Computed values

One H2 molecule in Y2Si2O7 in the amorphous state (at one cell's bottleneck, in a ring of 3 Y, 1 Si and 4 O atoms, centred 1.6 Å from the nearest atom of the undisturbed glass, closest contact H to O 1.75 Å, at the transition state) was studied in r2SCAN+rVV10 (remark: a learned potential made the glass; a lower path may be missing), where its atoms-in-molecules (AIM) net molecular charge equals -0.04 e, its molecular bond length d equals 0.748 angstrom, its largest single-atom displacement of the glass network equals 0.67 angstrom and its E_strain (glass) equals 0.66 eV. Within RPBE//rev-vdW-DF2, the elementary step MoO2Br2* → MoOBr2* + O* on the Si termination of tetragonal MoSi2(112) at 19.4 nm⁻² Mo precoverage (1.24 nm² of surface per periodic cell) (remark: the surface itself rearranges; an adsorbed state may be short-lived; it may split as it lands; the barrier may be far too high, as the path may not begin at the reactant's lowest pose) is found to have a barrier height from the adsorbed reactant to the transition state of 0.93 eV. Within hybrid DFT (HSE06), a Si dangling bond (backed by three O) with added OH near the interface of SiO2 on Si0.5Ge0.5(001) strained to Si (3.2 angstroms inside the SiO2 (amorphous) from interface 2) (remark: one site in one model; shallow levels aren't counted; a lower structure may be missing) is found to have a lowest-energy charge state over the entire Si0.5Ge0.5 bandgap of 0.00 e. Within r2SCAN+rVV10, the etch step (*N)2(*NH)SiH + HF(g) + NH3(g) → (*N)2(*NH)SiF + H2(g) + NH3(g) (HF replacing H, with NH3 as the proton's relay) on β-Si3N4(0001) at 6.0 Si-H/nm² plus 6.0 NH/nm² (computational cell spanning 1.50 nm² in the surface plane) (remark: the saddle covers only part of the step) is found to have a theoretical band gap of the thin slab at the transition state, including surface states of 3.92 eV.